| compound | case | theory | remark | energy relative to the wurtzite-type (B4) structure [meV per formula unit] |
|---|---|---|---|---|
| planar-constrained hexagonal h-GaN with 6.25% of the cations replaced by Mg and 2.08% by Mo | fully relaxed, single Ga₄₄Mg₃MoN₄₈ SQS | r²SCAN | not checked against measurements | 418.9 |
| zinc blende AlN co-doped with 16.7% B and 16.7% Gd on the cation sites | fully relaxed, single Al₃₂B₈Gd₈N₄₈ SQS | HSE06 on r²SCAN+rVV10 geometries | not checked against measurements; sensitive to the k-mesh or electronic state | 63.7 |
| rock salt AlN with Mg on 6.25% of the cation sites and W on 2.08% of the cation sites | stress-free, one quasi-random Al44Mg3WN48 cell | HSE06 on r²SCAN+rVV10 geometries | the same calculation in r2SCAN+rVV10 missed its lab check | 237.9 |
| planar-constrained hexagonal h-AlN with 12.5% of the cations replaced by Zn and 4.17% by W | fully relaxed, single Al₄₀Zn₆W₂N₄₈ SQS | r²SCAN | not checked against measurements | 199.7 |
| zinc blende GaN co-doped with 16.7% Mg and 16.7% Ge on the cation sites | fully relaxed, single Ga₃₂Mg₈Ge₈N₄₈ SQS | GGA-PBEsol | not checked against measurements | 0.3 |
| rock salt GaN with Mg on 4.17% of the cation sites and Ge on 4.17% of the cation sites | stress-free, one quasi-random Ga44Mg2Ge2N48 cell | r²SCAN | the same calculation in r2SCAN+rVV10 missed its lab check | 890.0 |
| planar-constrained hexagonal h-Al₀.₇₅Sc₀.₂₅N with 4.17% of the cations replaced by Zn and 4.17% by Zr | fully relaxed, single Al₃₂Sc₁₂Zr₂Zn₂N₄₈ SQS | GGA-PBEsol | not checked against measurements | 61.4 |
| zincblende ZnS with 25% Mg cation substitution | fully relaxed, single Zn₃₆Mg₁₂S₄₈ SQS | r²SCAN+rVV10 | not checked against measurements | 0.0 |
| rock salt ZnO with Mn on 8.33% of the cation sites | stress-free, one quasi-random Zn44Mn4O48 cell | r²SCAN+rVV10 | this method missed its lab check; a structure has almost no gap, so the k-mesh may be too coarse | 135.0 |
| planar-constrained hexagonal h-AlN with 4.17% of the cations replaced by B and 4.17% by Gd | fully relaxed, single Al₄₄B₂Gd₂N₄₈ SQS | r²SCAN | not checked against measurements | 281.6 |
| planar-constrained hexagonal h-AlN with 8.33% of the cations replaced by B and 8.33% by Y | fully relaxed, single Al₄₀B₄Y₄N₄₈ SQS | GGA-PBEsol | not checked against measurements | 234.5 |
| layered hexagonal (held flat) GaN with Mg on 25% of the cation sites and Sn on 25% of the cation sites | stress-free, one quasi-random Ga24Mg12Sn12N48 cell | r²SCAN | not checked against measurements | 290.5 |